Compound & Symmetry & Case & Functional & Remark & Result \\
\hline
amorphous In-Ga-Zn-O (In:Ga:Zn = 1:3:2) & - & O atom (bonded to 1 In and 2 Zn; 3.27 Å from the defect) at an O vacancy (charge +2; the missing O was bonded to 2 In, 1 Ga and 1 Zn; nearest metals Zn at 2.2 Å, In at 2.3 Å, In at 2.3 Å, Ga at 2.9 Å and Ga at 3.2 Å) & HSE06 on r²SCAN geometries & such values missed their lab check; a learned potential made the glass & ¹⁷O quadrupolar coupling constant C_Q 6.21 MHz \\
cubic PtAl$_{2}$ & Fm$\bar{3}$m, no. 225 & fluorite structure, equibiaxial tensile strain in the (100) plane, relaxed along the plane normal & DFT-PBEsol & not checked against measurements; in r2SCAN an instability sets in before the peak & theoretical biaxial strength at the first true-stress peak 23.7 GPa; nominal equibiaxial strain at the stress maximum 26 % \\
Ga dangling bond with three As back-bonds plus an added F atom near the interface between HfO$_{2}$ and GaAs(110) & - & 0.9 Å beneath interface 1 in GaAs, upper (110) GaAs–HfO$_{2}$ interface & HISS & one site in one model; the site was built around H, so may be tight; a lower structure may be missing; the passivant also bonds to other atoms; not checked against measurements & F binding energy at fixed charge state q = 0 (free-atom reference, positive = bound) 6.01 eV; F BE w.r.t. isolated atom (Fermi level at GaAs VB maximum, positive = bound) 4.79 eV; E$_{bind}$(F) (isolated-atom reference, exothermic positive, E$_{F}$ at midgap of GaAs) 5.60 eV; F binding energy relative to the gas-phase atom (positive when bound, electron chemical potential at the GaAs CBM) 5.75 eV \\
a-Ga-Zn-O (cation ratio Ga:Zn = 1:5) & - & Zn atom (bonded to 4 O; 2.43 Å from the defect) at interstitial H (charge +1; as a hydroxyl; nearest metals Zn at 2.4 Å, Ga at 2.5 Å, Zn at 2.6 Å, Zn at 2.6 Å and Zn at 2.8 Å) & DFT-r2SCAN & such values missed their lab check; a learned potential made the glass; includes a lasting rearrangement of the glass & ⁶⁷Zn quadrupolar coupling constant C_Q -23.2 MHz; η (EFG) 0.69 \\
ordered Hf$_{0.5}$Zr$_{0.5}$O$_{2}$ & Pc, no. 7 & interstitial oxygen next to substitutional tungsten on the hafnium site, polar orthorhombic phase, Hf and Zr in alternate (001) planes, charge -1, spin 1/2, about C1 symmetry, nucleus: Hf with 7 O at 2.02 to 2.35 Å, 3.66 Å from the atom with the most spin & DD-PBE0 on HSE06 geometries & - & integrated spin magnetization in the atom's Voronoi volume 0.005 electrons \\
near-interfacial oxygen vacancy in the HfO$_{2}$/Ge(001) system & - & 0.2 Å into the amorphous HfO2 from interface 2, the lower (001) face of Ge against HfO2, at a site bonded to 2 Ge + 1 Hf & DFT-r2SCAN & one site in one model; one charge is only metastable; includes a wider rearrangement of the stack; the same calculation in HSE06 missed its lab check & (0/-1) charge transition level above the Ge VBM 1.21 eV; (0/-2) charge transition level above the Ge VBM 0.93 eV \\
lone W atom adsorbed on H-covered Si(100)-2×1 (two H per dimer, one on each Si atom) & - & surface reactions not excluded & r²SCAN+rVV10 & this method missed its lab check; an atom lies within the surface; it reacts with the surface, and a lower structure may well be missing & adsorption energy relative to the isolated gas-phase atom (positive = exothermic) 4.90 eV \\
the reaction HCOOH* → HCO* + OH* on Ir(211) precovered with 1.6 (MeCp) per nm² & - & 1.82 nm² cell & harmonic transition-state theory on RPBE//rev-vdW-DF2 & any barrier to entering the layer is left out & decadic logarithm of the reactive sticking coefficient at 300 °C in the absence of blocking by the layer -6.8 \\
bare GaN(10-10) & - & F atom (in F5W; bonded to W, and to Ga of the surface) of the adsorbed product of the step WF6 → WF5* + F*, coverage 1.01 per nm² & r²SCAN ΔSCF on r²SCAN+rVV10 geometries & its lab check passed, but had no case like this; the product may have lower forms & E$_{B}$(F 1s) (adsorbate-free surface E$_{vac}$ = 0, calibrated to one experimental line) 690.85 eV \\
β-Ga2O3 & C2/m & Li on Ga's site, charge 0, spin 1, on the Ga site with 4 O at a mean 1.84 Å, about C1 symmetry, nucleus: Ga with 6 O at 1.93 to 2.06 Å, 2.02 Å from the atom with the most spin, mean of 2 alike & DFT-HSE06 & the isotropic part lacks core polarization & A$_{iso}$(⁶⁹Ga) -32.5 MHz; axial hyperfine coupling constant b of ⁶⁹Ga (with A∥ = a + 2b) -0.40 MHz \\
amorphous In-Ga-Zn-O (In:Ga:Zn = 1:4:1) & - & In atom (bonded to 6 O at 2.12 to 2.30 Å), no defects, quench #8 & r²SCAN with semicore states & such values missed their lab check, which had only other elements; a learned potential made the glass & ¹¹⁵In NMR quadrupolar coupling parameter C_Q -212 MHz \\
C-type Y$_{2}$O$_{3}$ & - & substitutional nitrogen on the oxygen site next to substitutional aluminum on the yttrium site, charge 0, spin 1/2, on the Y site with 6 O at a mean 2.28 Å, about C1 symmetry, nucleus: O with 4 Y at 2.23 to 2.34 Å, 3.14 Å from the atom with the most spin & DD-PBE0 on HSE06 geometries & - & ¹⁷O A$_{iso}$ -6.22 MHz; uniaxial hyperfine constant b of the oxygen-17 nucleus (A∥ = a + 2b) -3.10 MHz; ¹⁷O quadrupole coupling constant 0.79 MHz; integrated spin magnetization in the atom's Voronoi volume 0.018 electrons \\